KAlSbH [R3m, rhombohedral] by PET-MAD-S 1.6 (machine-learned potential) -> min. optical phonon freq. at Γ (imag. as negative) 89.30 cm-1
Ge3Si11 [R3m, rhombohedral] by GGA-PBEsol -> min. optical phonon freq. at Γ (imag. as negative) 51.91 cm-1, κ_l,avg (300 K) 54.98 W/(m K), in-plane (⊥ c) lattice thermal conductivity at 300 K 60.96 W/(m K), lattice thermal conductivity in the c direction at 300 K 43.03 W/(m K), mean phonon thermal conductivity κ_ph at 300 K, excluding phonon-isotope scattering 61.02 W/(m K)
hexagonal germanium(IV) oxide, biaxial ε_∥ = -3%, (0001) plane by rigid-ion Morse (force field) -> min. optical phonon freq. at Γ (imag. as negative) 135.6 cm-1
Ga7P5As2 [R3m], on the lattice of Al7P5As2 by GGA-PBEsol -> min. optical phonon freq. at Γ (imag. as negative) 40.42 cm-1
Cd2AsI [I-42d] by r²SCAN -> min. optical phonon freq. at Γ (imag. as negative) 27.12 cm-1
Sn3STe2 [Cm, monoclinic] by GGA-PBEsol -> min. optical phonon freq. at Γ (imag. as negative) 24.85 cm-1
CaMgZn2Al [I-4m2, tetragonal], biaxial ε_∥ = -0.75%, (001) plane by PET-OMat-S (machine-learned potential) -> min. optical phonon freq. at Γ (imag. as negative) 108.4 cm-1
Fe3Cu [P63/mmc] by r²SCAN -> min. optical phonon freq. at Γ (imag. as negative) 74.83 cm-1
In4PAsSb2 [R3m, rhombohedral], 1 GPa by r²SCAN -> min. optical phonon freq. at Γ (imag. as negative) 28.89 cm-1
BaYZn4 [Immm, orthorhombic], constrained to the CaYZn4 lattice by MACE-MPA-0 (machine-learned potential) -> min. optical phonon freq. at Γ (imag. as negative) -39.63 cm-1
VTaCN [P31m, trigonal] by GGA-PBEsol -> min. optical phonon freq. at Γ (imag. as negative) 125.7 cm-1, ρ_ph(300 K) in the ab plane 60.57 μΩ·cm, c-axis electron-phonon resistivity at 300 K 74.60 μΩ·cm, electron-phonon coupling constant λ 0.542, electron mean free path (EMFP) at 300 K 3.421 nm
Zr2CSn MAX phase [P63/mmc] by r²SCAN -> min. optical phonon freq. at Γ (imag. as negative) 68.05 cm-1
LuInS2 [R3m] by r²SCAN -> min. optical phonon freq. at Γ (imag. as negative) 33.99 cm-1
RbKCaSnO4 [P2/m, monoclinic], biaxial ε_∥ = +3%, (001) plane by GGA-PBEsol -> min. optical phonon freq. at Γ (imag. as negative) 63.96 cm-1, average high-frequency dielectric constant 3.804, directionally averaged long-wavelength refractive index 1.950
2H-metallic silver, biaxial ε_∥ = +1%, (11-20) plane by PET-OMat-S (machine-learned potential) -> min. optical phonon freq. at Γ (imag. as negative) 50.96 cm-1
Al4P2AsSb [I-42m, tetragonal] by GFN1-xTB (tight binding) -> min. optical phonon freq. at Γ (imag. as negative) 62.86 cm-1